Simulation summary

According to ωB97M-V//ωB97X-D3(BJ), the gas-phase dissociation RuH(PF3)⁺ → Ru(PF3) + H⁺ (remark: not checked against measurements) has a dissociation energy at 0 K of 8.51 eV. At the ωB97M-V//ωB97X-D3(BJ) level, the gas-phase dissociation SiH2(py)⁻ → SiH(py)⁻ + H (py: pyridine) (remark: not checked against measurements; spin-contaminated) shows a dissociation energy at 0 K of 3.10 eV.